First-principles data

| compound | system | method | remark | arithmetic mean of the Voigt and Reuss bulk moduli [GPa] | shear modulus G (VRH) [GPa] |
|---|---|---|---|---|---|
| P42/nmc Hf0.5Zr0.5O2 containing 6.25 cation% La, compensating O vacancies on 1.56% and further uncompensated O vacancies on 3.12% of the O sites | stress-free, one quasi-random Hf15Zr15La2O61 cell | r²SCAN+rVV10 | not checked against measurements; the tetragonal cell is distorted, and is tetragonal only on average | 203 | 67 |